First-principles data

## Ru<sub>3</sub>TaTi<sub>2</sub> [P4/mmm]
GGA-PBE results
formation energy: -0.60 eV/atom

## C<sub>4</sub>Nb<sub>3</sub>Zr [Pmmm]
GGA-PBEsol results
formation energy: -0.72 eV/atom

## C<sub>4</sub>HfZr<sub>3</sub> [P4/mmm]
r²SCAN results
formation energy: -1.08 eV/atom

## D022-Ga<sub>3</sub>Ti [I4/mmm]
GGA-PBEsol results
formation energy: -0.44 eV/atom